DFT results

1. amorphous Ga2O3, O atom (bonded to 3 Ga; 2.50 Å from the defect) at an O vacancy holding two H (charge +2; as one H on metal and a hydroxyl; the missing O was bonded to 4 Ga; nearest metals Ga at 1.8 Å, Ga at 2.1 Å, Ga at 2.2 Å, Ga at 2.4 Å and Ga at 3.3 Å): DFT-r2SCAN (remark: not checked against measurements; a learned potential made the glass; without the cell's charged background, about 0.2 eV higher per unit of positive charge; with the core hole its sign may differ) O 1s binding energy shift in the initial-state approximation, relative to the O mean in the pristine film 0.14 eV, ΔE_B(O 1s, initial state) with respect to the same site in the defect-free cell 0.41 eV